Compound; Space group; System; Functional; Remark; Result
HfZrO4; Pc; complex formed by a C-for-O substitution and a La-for-Zr substitution, polar o-phase, alternating Hf/Zr (001) layers, q = -1, 4-coordinate O site, defect point group C1; DFT-r2SCAN; -; "bond length r(C–O) in the defect centre 1.563 Å; total spin moment m_spin 0 μ_B"
clean (111) surface of rhodium; -; "C atom (in CO; bonded to O, and to 3 Rh of the surface) of the adsorbed product of the step Ni(CO)4 → Ni(CO)3* + CO*, coverage = 1.01/nm2"; r2SCAN+rVV10; the product may have lower forms; "d(C–O) 1.18 Å; r(C_ads–Rh_surf) 2.06 Å; vertical position with respect to the top non-H surface atom prior to adsorption 1.4 Å"
pristine GaN(10-10); -; C atom (bonded to O, and to N and Ga of the surface) of intact adsorbed CO, coverage = 1.01/nm2; r2SCAN+rVV10; -; "d(C–O) 1.19 Å; r(C_ads–N_surf) 1.38 Å; r(C_ads–Ga_surf) 2.00 Å; vertical position with respect to the top non-H surface atom prior to adsorption 1.2 Å"